Calculations on W substituting for Ta (site 1 of 2) in Ta2MoAlN2 [P21/m] (1 in 8) with r2SCAN+SOC (remark: doubtful: it includes the strain energy of another functional's geometry) yield a ΔE_sub of 2.13 eV. Calculations on the Zr_{V} defect in VMo4 [R-3m] (1 in every 7 substituted) with DFT (PBEsol) (remark: doubtful) yield a ΔE_sub of 0.50 eV. Calculations on Ag substituting for Al in MoSi2-type Au2Al [I4/mmm] (1 in 9) with r2SCAN+SOC (remark: doubtful: it includes the strain energy of another functional's geometry) yield a ΔE_sub of 1.19 eV. Calculations on In substituting for Mo (site 4 of 4) in Mo4S7Te [P3m1] (1 in 12) with r2SCAN+D3(BJ) yield a ΔE_sub of 3.74 eV. Calculations on the C_{O} defect (site 1 of 4) in Ba2ZnO3 [C2/c] (1 in every 12 substituted) with MACE-MPA-0+D3(BJ) (machine-learned potential) yield a ΔE_sub of 6.88 eV. With r2SCAN+SOC, we obtain for the S_{P} defect (8-fold site) in WP2 [C2/m] (1 in every 24 substituted) (remark: doubtful: it includes the strain energy of another functional's geometry) a ΔE_sub of 0.60 eV. Calculations on V substituting for Ta in TaRe3S4Te4 [R3m] (1 in 4) with r2SCAN meta-GGA yield a ΔE_sub of 0.02 eV. Calculations on the Co_{Pd} defect in PdCuGaO4 [Imma] (1 in every 4 substituted) with mBEEF (remark: doubtful: it includes the strain energy of another functional's geometry) yield a ΔE_sub of -2.04 eV. Calculations on the Zn_{Cu} defect (9-fold site) in Sc3Cu4Sn2 [P31m] (1 in every 12 substituted) with vdW-DF-cx (remark: doubtful: it includes the strain energy of another functional's geometry) yield a ΔE_sub of -0.36 eV. Calculations on the Ag_{Pt} defect in Hf6PtSn [Pm-3] (1 in every 4 substituted) with SevenNet-l3i5 (machine-learned potential) yield a ΔE_sub of 2.24 eV. Calculations on the Pt_{Ga} defect in chalcopyrite CuGaS2 (1 in every 8 substituted) with r2SCAN meta-GGA yield a ΔE_sub of 2.61 eV. Calculations on the Cr_{V} defect (next to 3 S and 3 Se) in V2Pt2S3Se5 [P1] (1 in every 4 substituted) with r2SCAN+rVV10 yield a ΔE_sub of 0.52 eV. Calculations on the Nb_{Zr} defect (15-fold site) in Zr3IrN [Cmcm] (1 in every 18 substituted) with DFT (PBEsol) yield a ΔE_sub of 0.73 eV. Calculations on the Sb_{S} defect (site 5 of 5) in Sr2B2S5 [P1] (1 in every 20 substituted) with BEEF-vdW (remark: doubtful: it includes the strain energy of another functional's geometry) yield a ΔE_sub of 3.54 eV. With r2SCAN meta-GGA, we obtain for the Sb_{Ge} defect in Ni5Ge3 [P63/mcm] (1 in every 12 substituted) a ΔE_sub of 0.98 eV. Calculations on the Hf_{W} defect (next to 8 W) in NbW3Mo2 [P4/mmm] (1 in every 12 substituted) with SOGGA (remark: doubtful: it includes the strain energy of another functional's geometry) yield a ΔE_sub of -0.05 eV. With PET-OMat-S (machine-learned potential), we obtain for the Pb_{Si} defect in Ti5Si2Bi [Fmmm] (1 in every 8 substituted) a ΔE_sub of 2.58 eV. Calculations on the Sb_{Ge} defect (site 3 of 5) in SnGe11 [P31m] (1 in every 66 substituted) with r2SCAN+rVV10+SOC (remark: doubtful: it includes the strain energy of another functional's geometry) yield a ΔE_sub of 0.64 eV. Calculations on La substituting for Ca in CaCo5 [P6/mmm] (1 in 6) with SevenNet-l3i5 (machine-learned potential) yield a ΔE_sub of -0.58 eV. With rVV10, we obtain for the Se_{Br} defect in HfCl2Br2 [P2/c] (1 in every 12 substituted) a ΔE_sub of 2.51 eV. Calculations on the Si_{Ge} defect in α-ThSi2-type LaGe2 (1 in every 20 substituted) with HSE06 hybrid DFT yield a ΔE_sub of 0.14 eV. Calculations on the Pb_{Mg} defect in wolframite-type MgMoO4 [P2/c] (1 in every 4 substituted) with PET-OMAD-S+D3(BJ) (machine-learned potential) yield a ΔE_sub of 4.40 eV. Calculations on the Cd_{Zr} defect in Co2ZrSi2 [I4/mmm] (1 in every 5 substituted) with AM05 (remark: doubtful: it includes the strain energy of another functional's geometry) yield a ΔE_sub of 3.68 eV. Calculations on the Al_{Ge} defect in Hf2Ti2GeSi7 [C2] (1 in every 4 substituted) with r2SCAN+D3(BJ) yield a ΔE_sub of 0.16 eV. With MACE-MPA-0 (machine-learned potential), we obtain for the Si_{C} defect in Ti3AuC [Pm-3m] (1 in every 8 substituted) a ΔE_sub of 3.25 eV. Calculations on B substituting for Si (site 3 of 5) in Ta3Si5C8 [Pm] (1 in 10) with BEEF-vdW (remark: doubtful: it includes the strain energy of another functional's geometry) yield a ΔE_sub of 1.14 eV. Calculations on the Hg_{In} defect in SrScPt2In [I-4m2] (1 in every 5 substituted) with HSE06 hybrid DFT yield a ΔE_sub of 0.58 eV. Calculations on the P_{Sb} defect (4-fold site) in Ba2Cu4AsSb3 [C222] (1 in every 9 substituted) with PET-OMat-S (machine-learned potential) yield a ΔE_sub of -0.10 eV. With r2SCAN meta-GGA, we obtain for the Ga_{Tl} defect in AuTlS2 [P4/mbm] (1 in every 8 substituted) a ΔE_sub of 1.01 eV. With PET-OMat-S (machine-learned potential), we obtain for Cr substituting for In in chalcopyrite AgInS2 [I-42d] (1 in 10) a ΔE_sub of 0.82 eV. Calculations on the Si_{Ga} defect (next to 4 Sb) in ordered GaP0.2Sb0.8 [I-4] (1 in every 20 substituted) with DFT (PBEsol) (remark: doubtful) yield a ΔE_sub of 0.93 eV. With HSE06 hybrid DFT, we obtain for the Ag_{Pt} defect (next to 4 Mg and 8 Pt) in MgPt6Bi [P4/mmm] (1 in every 24 substituted) (remark: doubtful: it includes the strain energy of another functional's geometry) a ΔE_sub of 0.54 eV.